Simulation summary

* SF6 adsorbed on bare Ta(110), coverage 0.81 per nm², intact: r²SCAN+rVV10 (remark: at best metastable, as a reacted form is lower in r2SCAN+rVV10) closest-contact distance between adsorbate F and surface Ta atoms not bonded to each other 3.43 Å, maximum change in S–F bond length upon adsorption 0.008 Å